First-principles data

At the r2SCAN level, YZrRh in P-62m shows a mean Bader charge (Y) of 1.53 e, a mean Bader charge (Zr) of 1.03 e and a mean Bader charge (Rh) of -2.57 e.
According to r2SCAN, YPt6Ge in P4/mmm has a mean Bader basin volume (Y) of 12.0 Å³, a mean Bader basin volume (Pt) of 17.6 Å³ and a mean Bader basin volume (Ge) of 12.1 Å³.
According to r2SCAN, FeNb2Hf in Cmcm has a formation energy of 0.1 eV per atom.
At the r2SCAN level, Au3Pt2Pd4 in C2/m shows a shear modulus of 45.7 GPa, a Young's modulus of 127 GPa, a Poisson ratio of 0.39, a density of 16.4 g/cm³, a hydrostatic bulk modulus of 191 GPa and a universal anisotropy index of 1.7.
According to r2SCAN+U, BaV2SbO8 in P-3 has an elastic constant (C15) of -1.4 GPa.
At the r2SCAN with spin–orbit coupling level, BaKAsS4 in P21/m shows a r2SCAN gap with the coupling of 2.17 eV.
At the r2SCAN level, Ga3RuV12 in Pmmm shows a formation energy of -0.3 eV per atom.
According to r2SCAN, RhMn3 in Immm has an interband ε2 (0.5 eV) of 32, an interband ε2 (0.75 eV) of 20, an interband ε2 (1 eV) of 20, an interband ε2 (1.25 eV) of 24, an interband ε2 (1.5 eV) of 26 and an interband ε2 (2 eV) of 32.
According to r2SCAN+rVV10, BaIr in P63/mmc has an electrons per atom (filled shells, Ba 5p) of 6.0, a band centre from the Fermi level (filled shells, Ba 5p) of -13.77 eV, an electrons per atom (filled shells, Ir 5d) of 8.2 and a band centre from the Fermi level (filled shells, Ir 5d) of -2.72 eV.
According to r2SCAN, V2W4Al3C3 in C2/c has a resistivity times mean free path along worst axis of 22.7 ×10⁻¹⁶ Ω m².
According to r2SCAN, Ru3Sc2Si4 in C2/c has an elastic constant (C44) of 113 GPa, an elastic constant (C55) of 90.9 GPa, an elastic constant (C66) of 87.3 GPa, an elastic constant (C15) of 14.0 GPa, an elastic constant (C25) of 2.7 GPa and an elastic constant (C35) of 13.2 GPa.
According to r2SCAN+U+rVV10, MnPoI6 in P-31m has an electron density of states mass of 5.4 m_e, an effective density of conduction states at 300 K of 3.2e+20 per cm³, a distance to the next conduction band of its spin of 0.00 eV, a hole mass of 2.0 m_e, a hole density of states mass of 5.4 m_e and an effective density of valence states at 300 K of 3.2e+20 per cm³.
According to r2SCAN, Na4InIr3S8 in R-3m has an electron density of states mass of 1.1 m_e, an effective density of conduction states at 300 K of 3e+19 per cm³, a distance to the next conduction band of 0.09 eV, a hole mass of 1.8 m_e, a hole density of states mass of 4.4 m_e and an effective density of valence states at 300 K of 2.3e+20 per cm³.
At the r2SCAN+rVV10 level, CuLaCaTeSe2 in Cmcm shows a nearest neighbours (Cu–Se) of 2.45 Å, a nearest neighbours (Cu–Te) of 2.64 Å, a nearest neighbours (La–Se) of 2.98 Å and a nearest neighbours (Ca–Se) of 3.02 Å.
According to HSE06, strontium nitride hydride in Fd-3m has a theoretical band gap of 2.5 eV.
According to r2SCAN, V2PaGaO8 in Cmmm has a net magnetic moment of 0.0 μB per atom.